With r²SCAN shifted to the HSE06 gap, we obtain for monoclinic RbKSb₂O₄ [C2] a refractive index at 589 nm (along b) of 1.86, a refractive index at 589 nm (nearly perpendicular to the bc plane) of 1.94 and a refractive index at 589 nm (at 9° from c) of 2.04.
Calculations on orthorhombic BaAgCmSe₃ [Cmcm] with r²SCAN+rVV10 shifted to the HSE06 gap yield a refractive index at 589 nm (along a) of 2.88, a refractive index at 589 nm (along b) of 2.78 and a refractive index at 589 nm (along c) of 2.84.
Calculations on triclinic Os₂NBr₈ [P1̄] with r²SCAN+rVV10 shifted to the HSE06 gap yield a refractive index at 589 nm (at 33° from a) of 1.33, a refractive index at 589 nm (at 43° from b) of 1.91 and a refractive index at 589 nm (at 47° from b) of 2.51.
Calculations on monoclinic Cs₂WBr₄F₂ [C2/m] with r²SCAN+U+rVV10 shifted to the HSE06 gap yield a refractive index at 589 nm (at 51° from a) of 1.79, a refractive index at 589 nm (at 38° from c) of 2.00 and a refractive index at 589 nm (at 9° from b) of 2.04.
Calculations on monoclinic C₈H₂₄Cl₂N₄ [P2₁/c] with r²SCAN+rVV10 shifted to the HSE06 gap yield a refractive index at 589 nm (along b) of 1.60, a refractive index at 589 nm (nearly perpendicular to the bc plane) of 1.60 and a refractive index at 589 nm (at 5° from c) of 1.62.
Calculations on trigonal V₂WSe₄S₂ [P3m1] with r²SCAN+rVV10 shifted to the HSE06 gap yield a refractive index at 589 nm (across c) of 3.97 and a refractive index at 589 nm (along c) of 2.99.
Calculations on rhombohedral KLaTeSe [R3m] with r²SCAN+rVV10 shifted to the HSE06 gap yield a refractive index at 589 nm (across c) of 2.65 and a refractive index at 589 nm (along c) of 2.42.
Calculations on monoclinic CsBa₂MoF₈ [P2/m] with r²SCAN+U shifted to the HSE06 gap yield a refractive index at 589 nm (at 25° from a) of 1.56, a refractive index at 589 nm (at 34° from c) of 1.59 and a refractive index at 589 nm (along b) of 1.60.
With r²SCAN+rVV10 shifted to the HSE06 gap, we obtain for monoclinic KNBr [C2/m] a refractive index at 589 nm (at 33° from c) of 1.55, a refractive index at 589 nm (along b) of 1.56 and a refractive index at 589 nm (at 34° from a) of 1.61.
Calculations on BaAu(HF2)F4 [P-1] with r²SCAN shifted to the HSE06 gap yield a refractive index at 589 nm (at 37° from c) of 1.47, a refractive index at 589 nm (at 47° from b) of 1.64 and a refractive index at 589 nm (at 49° from b) of 1.67.
Calculations on rhombohedral Cs₂PdPt₃O₆ [R3̄m] with r²SCAN shifted to the HSE06 gap + spin-orbit coupling yield a refractive index at 589 nm (across c) of 2.35 and a refractive index at 589 nm (along c) of 2.09.
Calculations on triclinic LiAg₂PdCl₆ [P1] with r²SCAN shifted to the HSE06 gap yield a refractive index at 589 nm (along c) of 1.97, a refractive index at 589 nm (at 44° from b) of 2.22 and a refractive index at 589 nm (at 45° from a) of 2.29.